Calculated properties

## Y₃GeS₂ (space group C2/c)
MACE-MPA-0 (machine-learned potential) results
lowest optical phonon at the zone centre (negative if imaginary): 100.3 cm⁻¹

## Ta₇Pt₆ (space group R-3m)
GGA-PBEsol results
lowest optical phonon at the zone centre (negative if imaginary): 31.93 cm⁻¹

## Mg₂SnSiN₄ (space group I-4), +2% uniaxial strain along [001]
GGA-PBEsol results
lowest optical phonon at the zone centre (negative if imaginary): 221.8 cm⁻¹
mean electronic relative permittivity: 5.242
long-wavelength refractive index (mean over directions): 2.289
birefringence (extraordinary less ordinary index): 0.092

## Li4RuO4 (space group I4/m)
SevenNet-l3i5 (machine-learned potential) results
lowest optical phonon at the zone centre (negative if imaginary): 171.1 cm⁻¹

## Ta₄MgC₂As (space group P-6m2)
HSE results
lowest optical phonon at the zone centre (negative if imaginary): 69.60 cm⁻¹

## UNi₅ (space group F-43m), +3% biaxial strain in the (001) plane
LDA+SOC results
lowest optical phonon at the zone centre (negative if imaginary): 76.78 cm⁻¹

## HfPtAu₇ (space group Imm2)
GGA-PBEsol results
lowest optical phonon at the zone centre (negative if imaginary): 63.73 cm⁻¹

## RuRhNi₃Al₅ (space group P4mm)
PET-OMat-S (machine-learned potential) results
lowest optical phonon at the zone centre (negative if imaginary): 87.78 cm⁻¹

## Rh₂PbAs (space group Pmc2₁)
MACE-MPA-0 (machine-learned potential) results
lowest optical phonon at the zone centre (negative if imaginary): 59.56 cm⁻¹

## Ba₄CdO₅ (space group I4/m)
GGA-PBEsol results
lowest optical phonon at the zone centre (negative if imaginary): -152.6 cm⁻¹
mean electronic relative permittivity: 4.723
long-wavelength refractive index (mean over directions): 2.173
birefringence (extraordinary less ordinary index): -0.018

## Li₃TeS₃F (space group R3m)
SevenNet-l3i5 (machine-learned potential) results
lowest optical phonon at the zone centre (negative if imaginary): 83.63 cm⁻¹

## CoFe₇ (space group Fm-3m)
EAM (force field) results
lowest optical phonon at the zone centre (negative if imaginary): 98.41 cm⁻¹